DFT results

gaseous Fe(CO)3⁻, doublet, anion of: tricarbonyliron / ωB97X-D3(BJ) (remark: a ground state's spin is unsure) / Fe partial atomic charge (Hirshfeld): -0.12 e / sum of the C and O Hirshfeld charges in each carbonyl ligand: -0.29 e / Hirshfeld N_α − N_β for the Fe atom: 1.31 / Hirshfeld spin population per carbonyl ligand: -0.11
gaseous Fe(CO)3(N2)⁺, quartet, cation of: tricarbonyl(dinitrogen)iron / ωB97X-D3(BJ) (remark: a ground state's spin is unsure) / Fe partial atomic charge (Hirshfeld): 0.23 e / sum of the C and O Hirshfeld charges in each carbonyl ligand: 0.19 e / Hirshfeld charge on the dinitrogen ligand: 0.20 e / Hirshfeld N_α − N_β for the Fe atom: 2.78 / Hirshfeld spin population per carbonyl ligand: 0.06 / Hirshfeld spin population on the dinitrogen ligand: 0.05
gaseous FeO(OH)⁻, quintet, anion of: hydroxooxoiron / ωB97X-D3(BJ) / Fe partial atomic charge (Hirshfeld): 0.11 e / Hirshfeld atomic charge of the terminal O on the Fe centre: -0.69 e / Hirshfeld (stockholder) charge of coordinated OH: -0.43 e / Hirshfeld N_α − N_β for the Fe atom: 3.60 / Hirshfeld spin population ρ_spin of the single-atom O substituent on the central Fe: 0.31 / Hirshfeld spin population on the hydroxo ligand: 0.09
gaseous Fe(CO)3(NCMe)⁺, quartet, cation of: (acetonitrile)tricarbonyliron / ωB97X-D3(BJ) (remark: a ground state's spin is unsure) / Fe partial atomic charge (Hirshfeld): 0.18 e / sum of the C and O Hirshfeld charges in each carbonyl ligand: 0.17 e / Hirshfeld charge on the acetonitrile ligand: 0.31 e / Hirshfeld N_α − N_β for the Fe atom: 2.77 / Hirshfeld spin population per carbonyl ligand: 0.05 / Hirshfeld spin population on the acetonitrile ligand: 0.07
gaseous FeH(CO)⁻, triplet, anion of: carbonylhydridoiron / ωB97X-D3(BJ) / Fe partial atomic charge (Hirshfeld): -0.24 e / H partial atomic charge (Hirshfeld): -0.27 e / Hirshfeld charge on the CO ligand: -0.49 e / Hirshfeld N_α − N_β for the Fe atom: 2.62 / Hirshfeld N_α − N_β for the H atom: -0.01 / Hirshfeld fragment spin population ρ_spin of the carbonyl ligand: -0.61
gaseous Fe(iPr-amd)⁻, quintet, anion of: (N,N'-diisopropylacetamidinato)iron / ωB97X-D3(BJ) / Fe partial atomic charge (Hirshfeld): -0.41 e / Hirshfeld charge on the N,N'-diisopropylacetamidinato ligand: -0.59 e / Hirshfeld N_α − N_β for the Fe atom: 3.87 / Hirshfeld spin population on the N,N'-diisopropylacetamidinato ligand: 0.13
gaseous Fe(NO)2⁻, doublet, anion of: dinitrosyliron / ωB97X-D3(BJ) (remark: a species has a lower electronic state than the one used; the ion may have a lower form) / Fe partial atomic charge (Hirshfeld): -0.07 e / least positive Hirshfeld charge on one nitrosyl ligand: -0.48 e / most positive Hirshfeld charge on one nitrosyl ligand: -0.45 e / Hirshfeld N_α − N_β for the Fe atom: 2.43 / lowest Hirshfeld spin population on one nitrosyl ligand: -1.48 / highest Hirshfeld spin population on one nitrosyl ligand: 0.05
gaseous FeBr2⁺, sextet, cation of: iron dibromide / ωB97X-D3(BJ) / Fe partial atomic charge (Hirshfeld): 0.74 e / partial charge per Br atom (Hirshfeld): 0.13 e / Hirshfeld N_α − N_β for the Fe atom: 4.02 / spin population (Hirshfeld) of each bromine atom: 0.49
gaseous FeH(CO)4⁺, singlet, cation of: tetracarbonylhydridoiron / ωB97X-D3(BJ) / Fe partial atomic charge (Hirshfeld): 0.19 e / H partial atomic charge (Hirshfeld): -0.01 e / lowest Hirshfeld charge on any carbonyl ligand: 0.19 e / maximum Hirshfeld partial charge among the CO ligands: 0.21 e
gaseous FeCl2(CO)2⁻, quartet, anion of: dicarbonyldichloroiron / ωB97X-D3(BJ) / Fe partial atomic charge (Hirshfeld): 0.06 e / partial charge per Cl atom (Hirshfeld): -0.44 e / sum of the C and O Hirshfeld charges in each carbonyl ligand: -0.08 e / Hirshfeld N_α − N_β for the Fe atom: 3.01 / spin population (Hirshfeld) of each chlorine atom: 0.10 / Hirshfeld spin population per carbonyl ligand: -0.10